{"compound": "Na2BeF4 (disodium tetrafluoroberyllate)", "space_group": "R-3", "system": "temperature: 300", "method": "Boltzmann equation in PET-MAD, on a structure that the potential relaxed and DFT didn't", "phonon ⟨Γ/ω⟩ at 300 K (MLIP, BTE) [%]": 9.4}
{"compound": "Al2Na2B2O7", "space_group": "P21/c", "system": "temperature: 300", "method": "Boltzmann equation in PET-MAD, on a structure that the potential relaxed and DFT didn't", "phonon ⟨Γ/ω⟩ at 300 K (MLIP, BTE) [%]": 8.7}
{"compound": "BeBaCs2I6", "space_group": "Cmc21", "system": "temperature: 300", "method": "Boltzmann equation in PET-MAD, on a structure that the potential relaxed and DFT didn't", "phonon ⟨Γ/ω⟩ at 300 K (MLIP, BTE) [%]": 8.9}
{"compound": "BiHo3O3", "space_group": "C2/m", "system": "temperature: 300", "method": "Boltzmann equation in PET-OMat, on a structure that the potential relaxed and DFT didn't", "phonon ⟨Γ/ω⟩ at 300 K (MLIP, BTE) [%]": 8.1}
{"compound": "SmSI", "space_group": "Pmmn", "system": "temperature: 300", "method": "Boltzmann equation in PET-OMat, on a structure that the potential relaxed and DFT didn't", "phonon ⟨Γ/ω⟩ at 300 K (MLIP, BTE) [%]": 9.6}
{"compound": "Rb2Al2B2O7", "space_group": "P21/c", "system": "temperature: 300", "method": "Boltzmann equation in PET-MAD, on a structure that the potential relaxed and DFT didn't", "phonon ⟨Γ/ω⟩ at 300 K (MLIP, BTE) [%]": 8.1}
{"compound": "La3Sr4AgBr18", "space_group": "P-6", "system": "temperature: 300", "method": "Boltzmann equation in PET-MAD, on a structure that the potential relaxed and DFT didn't", "phonon ⟨Γ/ω⟩ at 300 K (MLIP, BTE) [%]": 12.0}